Computed values

| Crystal | Symmetry | System | Theory | Calculated band gap [eV] |
|---|---|---|---|---|
| tetragonal InAlSb2 | P-4m2 | - | B3LYP | 1.64 |
| rhombohedral ZrGe2N4 | R3m | uniaxial [0001] strain of -1.5% | HSE | 2.23 |